Computed values

cubic chromium nitride; PBEsol+DMFT (remark: not the ground state); largest lasting moment of a d shell in the paramagnet: 2.783 μB; largest instantaneous moment of a d shell: 3.003 μB